First-principles data

Ti3LiO5 [Cm, No. 8], compare: mixture; PBEsol; volume calculated with the PBEsol functional 9.42 Å³/atom; PBEsol formation energy -2.872 eV atom⁻¹; largest atomic magnetic moment calculated with the PBEsol functional 0.00 Bohr magnetons
Ti4O5 [I4/m, No. 87], compare: mixture; PBEsol; volume calculated with the PBEsol functional 9.81 Å³/atom; PBEsol formation energy -2.842 eV atom⁻¹
CdNi4Y [F-43m, No. 216], compare: elements; PBEsol; volume calculated with the PBEsol functional 13.83 Å³/atom; PBEsol formation energy -0.368 eV atom⁻¹; largest atomic magnetic moment calculated with the PBEsol functional 0.00 Bohr magnetons
AgK2F6 [C2/m, No. 12], compare: mixture; PBEsol; volume calculated with the PBEsol functional 15.12 Å³/atom; PBEsol formation energy -1.828 eV atom⁻¹; largest atomic magnetic moment calculated with the PBEsol functional 0.33 Bohr magnetons